Simulation summary

CdZn2Te3 [Imm2], (010) surface, 13.2 Å film | vdW-DF2 | electron affinity: 4.3 eV
Ge6Si5C3 [Cm], P-for-C substitution (PC) (next to 4 Ge), site fraction 1/6 | r2SCAN+SOC | density of states N(E) averaged over approximately E_F ± 0.4 eV: 0.117 states/eV per atom
L10 VIr [P4/mmm], Nb substituting for Ir, 1 in 16 | DFT-LDA | density of states N(E) averaged over approximately E_F ± 0.4 eV: 0.971 states/eV per atom
C14 V2Ta, (10-10) surface, slab thickness = 8.7 Å | GGA-PBEsol | theoretical VBM–CBM gap: 0.0 eV; vs experimental value: bulk V2Ta (C14, P63/mmc): band gap 0 eV (a metal, no gap)